Computed values

crystal, space group, case, theory, remark, result
ordered Sc₀.₂In₀.₄Al₀.₂Ga₀.₂N, Cm, -, GGA-PBEsol, doubtful, directionally averaged hole effective mass (harmonic mean) 0.602 m0
Rb₂Li₄Br₅Cl, C2, -, MS1, -, directionally averaged hole effective mass (harmonic mean) 1.151 m0
ordered Cs₀.₅K₀.₅AsF₄, C2, -, GGA-PBEsol, doubtful, directionally averaged hole effective mass (harmonic mean) 7.428 m0
Bi₄SeS₃Cl₄, Pm, -, r2SCAN+D3(BJ), -, directionally averaged hole effective mass (harmonic mean) 0.869 m0
In₃Ga₂ScN₆, Pmm2, -, r2SCAN meta-GGA, -, directionally averaged hole effective mass (harmonic mean) 0.344 m0; mixing enthalpy with respect to Pmm2 Ga₅ScN₆ and Pmm2 In₅ScN₆ 24.20 meV atom⁻¹
RbK2Nb3O9, P3m1, -, GGA-PBEsol, doubtful, directionally averaged hole effective mass (harmonic mean) 1.670 m0
black orthorhombic CsPbI₃, -, -, GGA-PBEsol, -, directionally averaged hole effective mass (harmonic mean) 0.809 m0
Lu₄S₅O₃, Cm, -, r2SCAN+D4, -, directionally averaged hole effective mass (harmonic mean) 1.102 m0; maximum zone-centre phonon frequency ω_max of the modelled cell 742.6 cm-1
InGa4AlAs6, P3, -, GGA-PBEsol, -, directionally averaged hole effective mass (harmonic mean) 0.080 m0
ScSb₃Se₄Te₂, Cm, -, r2SCAN+D3(BJ), -, directionally averaged hole effective mass (harmonic mean) 0.841 m0
ordered Cs₀.₂₅Rb₀.₇₅CO, Amm2, -, GGA-PBEsol, doubtful, directionally averaged hole effective mass (harmonic mean) 2.662 m0
Sr₂PbF₆, Immm, -, r2SCAN meta-GGA, -, directionally averaged hole effective mass (harmonic mean) 3.166 m0; modulus of rigidity (Hill average) 31.43 GPa; Hill Young's modulus EH 82.88 GPa; polycrystalline Poisson's ratio ν (Hill average) 0.319; vL (polycrystal) 4.623 km s⁻¹; isotropic aggregate VS 2.385 km s⁻¹
Be2Zn3SSe4, Imm2, -, GGA-PBEsol, -, directionally averaged hole effective mass (harmonic mean) 0.365 m0
MgSnGe₂O₆, R3, -, GGA-PBEsol, -, directionally averaged hole effective mass (harmonic mean) 0.832 m0
ordered BeSe₀.₅Te₀.₅, I4̄2d, -, PBEsol+D3, -, directionally averaged hole effective mass (harmonic mean) 0.394 m0
Cd2Si2SbAs3, C2, -, HSE12, -, directionally averaged hole effective mass (harmonic mean) 0.169 m0
ordered In₀.₈Ga₀.₂P₀.₄As₀.₆, C2, -, r2SCAN+D3(BJ)-ATM, -, directionally averaged hole effective mass (harmonic mean) 0.114 m0
ordered Ga₀.₇₅Al₀.₁₂₅In₀.₁₂₅As₀.₈₇₅Sb₀.₁₂₅, Cm, -, GGA-PBEsol, doubtful: the gap is so narrow that the bands may be inverted, directionally averaged hole effective mass (harmonic mean) 0.064 m0
Cs₂LaBiSe₄, P2/m, -, TM, -, directionally averaged hole effective mass (harmonic mean) 0.568 m0
InSbO₃, R3̄, "two-dimensional structure, 1-layer slab", r2SCAN+D3(BJ), -, directionally averaged hole effective mass (harmonic mean) 1.925 m0
ordered Mg₀.₅Hg₀.₅S, Pna2₁, -, r2SCAN+SOC, -, directionally averaged hole effective mass (harmonic mean) 0.620 m0
NaTaBr6, C2/m, "sheet, 2 layers", vdW-DF-cx, -, directionally averaged hole effective mass (harmonic mean) 2.351 m0
BaPbZr₂O₆, Imm2, -, DFT-LDA, doubtful, directionally averaged hole effective mass (harmonic mean) 1.377 m0
AgZn2AlS4, I-42m, -, r2SCAN-L, -, directionally averaged hole effective mass (harmonic mean) 0.719 m0